Computed values

When SiSbSe3 in R-3 is calculated with optB88-vdW, the directionally averaged hole effective mass (harmonic mean) is 0.244 m_e.
We ran DFT (PBEsol) on monoclinic Hf2ZrS6 (hafnium zirconium sulfide) in Cm and found that its directionally averaged hole effective mass (harmonic mean) is 0.544 m_e, its Hill-averaged shear modulus GH is 33.78 GPa, its Hill-averaged Young's modulus is 82.83 GPa, its ω_max(Γ) of the simulation cell is 400.9 1/cm, its excess enthalpy over a mechanical mixture of C2/m ZrS2 and C2/m HfS2 is -0.042 meV/atom and its Poisson's ratio νH in the Hill approximation is 0.226.
We ran AK13 on tetragonal Ca2GeSiN4 in I-4 (remark: doubtful) and found that its directionally averaged hole effective mass (harmonic mean) is 2.288 m_e.
We ran r2SCAN+D4 on orthorhombic Rb2K3NaO2Te in Pmm2 (remark: doubtful) and found that its directionally averaged hole effective mass (harmonic mean) is 2.311 m_e.
When orthorhombic ScInN2 (scandium indium nitride) in Pmmn is calculated with TASK, the directionally averaged hole effective mass (harmonic mean) is 0.578 m_e.
We ran r2SCAN meta-GGA on trigonal NaInSiF6 in P312 and found that its directionally averaged hole effective mass (harmonic mean) is 1.639 m_e.
When rhombohedral KAuICl in R3m is calculated with r2SCAN meta-GGA, the directionally averaged hole effective mass (harmonic mean) is 1.621 m_e, the C11 is 8.73 GPa, the C12 is 7.25 GPa, the C13 is 9.73 GPa and the C33 is 25.15 GPa.
When orthorhombic GaSc4N5 (gallium scandium nitride) in Imm2 is calculated with AM05, the directionally averaged hole effective mass (harmonic mean) is 2.445 m_e.
When rhombohedral Mg3ZnSe2Te2 in R3m is calculated with r2SCAN meta-GGA, the directionally averaged hole effective mass (harmonic mean) is 0.401 m_e.
We ran DFT (PBEsol) on ScGaAlN3 in P3m1 and found that its directionally averaged hole effective mass (harmonic mean) is 0.681 m_e, its Hill-averaged shear modulus GH is 144.2 GPa, its Hill-averaged Young's modulus is 358.4 GPa, its C11 is 471.0 GPa and its C12 is 131.2 GPa.
When monoclinic Rb3KI8 (rubidium potassium iodide) in Cm is calculated with rev-vdW-DF2 (remark: doubtful), the directionally averaged hole effective mass (harmonic mean) is 0.226 m_e.
We ran WC on triclinic Zn2Ge2P2SbAs in P1 and found that its directionally averaged hole effective mass (harmonic mean) is 0.096 m_e.
When orthorhombic SrCaMgAsP in Cmc21 is calculated with DFT (PBEsol), the directionally averaged hole effective mass (harmonic mean) is 0.329 m_e, the Hill-averaged shear modulus GH is 32.51 GPa, the Hill-averaged Young's modulus is 79.24 GPa, the ω_max(Γ) of the simulation cell is 309.5 1/cm, the excess enthalpy over a mechanical mixture of Cmc21 SrCaMgP2 and Cmc21 SrCaMgAs2 is 1.802 meV/atom and the Poisson's ratio νH in the Hill approximation is 0.219.
We ran DFT (PBEsol) on tetragonal LaYV2O8 (lanthanum yttrium vanadium oxide) in I-4m2 (remark: doubtful) and found that its directionally averaged hole effective mass (harmonic mean) is 1.509 m_e.
When tetragonal K2CaMgAs2 (potassium calcium magnesium arsenide) in P-4m2 is calculated with DFT (PBEsol) (remark: doubtful), the directionally averaged hole effective mass (harmonic mean) is 2.121 m_e.
When trigonal CsPtO6I in P312 is calculated with DFT (PBEsol) (remark: doubtful: two programs disagree under PBEsol), the directionally averaged hole effective mass (harmonic mean) is 5.915 m_e.
When triclinic Ag2B2SeS3 in P1 is calculated with DFT (PBEsol), the directionally averaged hole effective mass (harmonic mean) is 0.672 m_e, the Hill-averaged shear modulus GH is 15.54 GPa, the Hill-averaged Young's modulus is 39.79 GPa, the ω_max(Γ) of the simulation cell is 790.0 1/cm, the excess enthalpy over a mechanical mixture of C2/c AgBS2 and C2/c AgBSe2 is 2.935 meV/atom and the Poisson's ratio νH in the Hill approximation is 0.281.
We ran r2SCAN meta-GGA on Fr2KLuI6 in Fm-3m (remark: doubtful) and found that its directionally averaged hole effective mass (harmonic mean) is 1.288 m_e.
When cubic SrLu2S4 (strontium lutetium sulfide) in Fd-3m is calculated with SOGGA (remark: doubtful), the directionally averaged hole effective mass (harmonic mean) is 0.954 m_e.
When Li6PO5I in F-43m is calculated with r2SCAN meta-GGA (remark: doubtful), the directionally averaged hole effective mass (harmonic mean) is 3.498 m_e.
When tetragonal BaSnN2 (barium tin nitride) in I-42d is calculated with SOGGA, the directionally averaged hole effective mass (harmonic mean) is 1.208 m_e, the Hill-averaged shear modulus GH is 33.12 GPa, the Hill-averaged Young's modulus is 88.30 GPa, the C11 is 201.1 GPa and the C12 is 70.00 GPa.
We ran r2SCAN meta-GGA on rhombohedral CaCd2Zn2Te5 (calcium cadmium zinc telluride) in R3m and found that its directionally averaged hole effective mass (harmonic mean) is 0.419 m_e.
We ran DFT-LDA on orthorhombic Rb3Li2I5 (rubidium lithium iodide) in Immm (remark: doubtful) and found that its directionally averaged hole effective mass (harmonic mean) is 0.758 m_e.
We ran DFT-LDA on rhombohedral strontium fluorotitanate in R-3m and found that its directionally averaged hole effective mass (harmonic mean) is 2.582 m_e.